formula & space group & functional & result \\
\hline
Ti6PdN & P-1 & r2SCAN & imaginary dielectric function ε$_{2}$ (interband only) at 0.5 eV 66; imaginary dielectric function ε$_{2}$ (interband only) at 0.75 eV 50; imaginary dielectric function ε$_{2}$ (interband only) at 1 eV 44; imaginary dielectric function ε$_{2}$ (interband only) at 1.25 eV 37; imaginary dielectric function ε$_{2}$ (interband only) at 1.5 eV 30; imaginary dielectric function ε$_{2}$ (interband only) at 2 eV 22 \\
Sc$_{3}$PtIn$_{3}$Ge$_{2}$ & P-62m, #189 & r2SCAN & CIE 1976 lightness 77; a* 3; b* value -1; C* (CIELAB color) 3 \\
ZnFeSiO$_{4}$ & Cmcm, #63 & r²SCAN+U & average Bader volume of Zn 10.2 Å3; average Bader volume of Fe 9.5 Å3; average Bader volume of Si 2.8 Å3; average Bader volume of O 13.1 Å3 \\
KS₈Ti₅ & #12 & r2SCAN & per-atom electron population of the occupied K(3p) states 6.0; mean energy of the filled potassium 3p states measured from the Fermi level -14.96 eV; per-atom electron population of the occupied Ti(3d) states 2.8; mean energy of the filled titanium 3d states measured from the Fermi level -3.07 eV; per-atom electron population of the occupied S(3p) states 4.7; mean energy of the filled sulfur 3p states measured from the Fermi level -4.08 eV \\